Simulation summary

compound  symmetry  theory  remark  result
Mg2In3Sn3  Pmmm  DFT (r2SCAN)  -  NN In–In separation 3.13 Å; shortest Mg–Sn bond length 3.14 Å; shortest In–Sn bond length 3.16 Å
YCo4Si6  I-42m  DFT (r2SCAN)  -  4d orbital population per Y atom (occupied states) 2.3; centre of gravity of the occupied Y 4d states with respect to the Fermi energy -3.94 eV; 3d orbital population per Co atom (occupied states) 8.1; centre of gravity of the occupied Co 3d states with respect to the Fermi energy -2.63 eV; 3p orbital population per Si atom (occupied states) 2.8; centre of gravity of the occupied Si 3p states with respect to the Fermi energy -4.42 eV
LaMg₂Bi₂  P3̄m1  r2SCAN+rVV10  -  Fermi-level density of states g(EF) in the presence of SOC 0.51 per eV per atom
TaW2  I4/mmm  DFT (r2SCAN)  -  Fermi-level density of states 0.38 per eV per atom
CaMgPt₂Ga₄  Amm2  DFT (r2SCAN)  -  average net Bader charge per Ca atom 1.37 e; average net Bader charge per Mg atom 1.60 e; average net Bader charge per Pt atom -1.73 e; average net Bader charge per Ga atom 0.12 e
Hf2WGa2  P4/mbm  DFT (r2SCAN)  metallic, and in good metals electrons carry most of the heat  bulk/shear modulus ratio 1.64; speed of sound (longitudinal) 4.81 km s⁻¹; shear-wave speed cs 2.79 km s⁻¹; average sound speed v_avg 3.10 km s⁻¹; characteristic Debye temperature Θ 356 K; κL,min 0.86 W/(m·K)
C32H24N2O2  P-1  r2SCAN+rVV10  -  2p orbital population per N atom (occupied states) 3.1; occupied N 2p band centre relative to the VBM -5.80 eV
LaMgAl  Imma  DFT (r2SCAN)  -  ε1 at 633 nm -12; ε2 at 633 nm 29
Ta4Pd  Fmmm  DFT (r2SCAN)  -  calculated bandgap 0.00 eV
Ag7CuF12  R-3  hybrid DFT (HSE06)  -  calculated energy gap for one spin direction 3.29 eV
cotunnite-type manganese(II) fluoride  -  r2SCAN+U  -  elastic constant C44 32.4 GPa; elastic constant C55 14.1 GPa; elastic constant C66 46.2 GPa
C₉H₉ClCuN₅  P1̄  r2SCAN+rVV10  -  atomic volume 10.1 Å³/atom
Nb10Ga6C  P-31m  DFT (r2SCAN)  -  average net Bader charge per Nb atom 0.82 e; average net Bader charge per Ga atom -1.06 e; average net Bader charge per C atom -1.88 e
Hf₂ZrPd₂Cu₂As₄  Pm  DFT (r2SCAN)  -  zz component of the Zr electric-field-gradient tensor in its principal axis system -1.88 ×10²¹ V/m²; EFG asymmetry (Zr) 0.30; abs(CQ) for Zr 8.02 MHz; maximum zirconium nuclear quadrupole resonance (NQR) frequency 2.37 MHz
Ca2IrSn2  C2/m  DFT (r2SCAN)  -  imaginary dielectric function ε2 (interband only) at 0.5 eV 34; imaginary dielectric function ε2 (interband only) at 0.75 eV 23; imaginary dielectric function ε2 (interband only) at 1 eV 20; imaginary dielectric function ε2 (interband only) at 1.25 eV 15; imaginary dielectric function ε2 (interband only) at 1.5 eV 14; imaginary dielectric function ε2 (interband only) at 2 eV 12
TiBrCl  Pmn21  r2SCAN+U+rVV10  -  calculated direct gap Eg^dir 2.19 eV
Ti4Zn5Ga  C2/m  DFT (r2SCAN)  -  Fermi-level density of states 0.41 per eV per atom
HfZrTiNi₃PdAs₄  Pm  DFT (r2SCAN)  -  5d orbital population per Hf atom (occupied states) 3.2; centre of gravity of the occupied Hf 5d states with respect to the Fermi energy -3.35 eV; 4d orbital population per Zr atom (occupied states) 3.2; centre of gravity of the occupied Zr 4d states with respect to the Fermi energy -3.02 eV; 3d orbital population per Ti atom (occupied states) 2.9; centre of gravity of the occupied Ti 3d states with respect to the Fermi energy -2.37 eV
FeNiIr₄Ga₂  P4/mmm  DFT (r2SCAN)  -  shortest Ir–Ga bond length 2.59 Å; shortest Ni–Ir bond length 2.59 Å; shortest Fe–Ir bond length 2.60 Å
Ba₆Ag₅Ga  Immm  DFT (r2SCAN)  -  CIELAB lightness L* 66; a* coordinate in CIELAB color space -2; CIELAB b* -16; C* value in CIELAB color space 16
Ca₃Cu₃(AsO₄)₄  P2₁/c  hybrid DFT (HSE06)  -  largest absolute integrated magnetization in any Cu atomic sphere 0.76 μB
Mg₄Rh₂In₅  P2/m  DFT (r2SCAN)  -  elastic constant C44 22.3 GPa; elastic constant C55 18.9 GPa; elastic constant C66 16.3 GPa; elastic constant C15 -11.2 GPa; elastic constant C25 11.3 GPa; elastic constant C35 -3.1 GPa
Ag3PdF6  P21/c  DFT (r2SCAN)  -  on-site magnetic moment m_Pd 0.63 μB
FeCoZn₂  P4mm  DFT (r2SCAN)  -  logarithmic volume derivative of the magnetic moment 0.45; bulk modulus 132 GPa
AcHSe  P6₃/mmc  DFT (r2SCAN)  -  electron effective mass mn* (density of states) 0.37 m_e; CB effective density of states at 300 K 5.5e+18 per cm³; energy of the next conduction band above the lowest one 0.70 eV; effective mass (holes) 1.5 m_e; DOS effective mass m*_DOS (holes) 3.5 m_e; Nv at 300 K 1.7e+20 per cm³
MoCrAl  I4mm  DFT (r2SCAN)  -  Fermi-level density of states 0.24 per eV per atom
CaRuGa₂  Pnma  DFT (r2SCAN)  -  calculated bandgap 0.00 eV
Ba₇Ga₄Ge₉  Fmm2  DFT (r2SCAN)  -  Fermi-level density of states 0.37 per eV per atom
MnCo₂ZnC  P4/mmm  DFT (r2SCAN)  -  average net Bader charge per Mn atom 0.81 e; average net Bader charge per Co atom 0.27 e; average net Bader charge per Zn atom 0.02 e; average net Bader charge per C atom -1.37 e
C₁₁H₈BrNO₃  P1̄  r2SCAN+rVV10  -  2p orbital population per N atom (occupied states) 3.5; occupied N 2p band centre relative to the VBM -3.10 eV; 4p orbital population per Br atom (occupied states) 5.1; occupied Br 4p band centre relative to the VBM -1.64 eV
MgNi₂RhN  P4/mmm  DFT (r2SCAN)  -  zz component of the Mg electric-field-gradient tensor in its principal axis system 0.98 ×10²¹ V/m²; EFG asymmetry (Mg) 0.00; abs(CQ) for Mg 4.69 MHz; maximum magnesium nuclear quadrupole resonance (NQR) frequency 1.41 MHz; zz component of the Ni electric-field-gradient tensor in its principal axis system 4.79 ×10²¹ V/m²; EFG asymmetry (Ni) 0.61
Nb4FeRu5  C2/m  DFT (r2SCAN)  -  elastic constant C44 101 GPa; elastic constant C55 84.7 GPa; elastic constant C66 102 GPa; elastic constant C15 17.4 GPa; elastic constant C25 7.2 GPa; elastic constant C35 -33.3 GPa